Calculated properties

anti-La2O3-type Mg₃Sb₂ by r2SCAN+rVV10 → energy of formation -0.5 eV per atom [measured: formation enthalpy = -300.1 kJ/mol]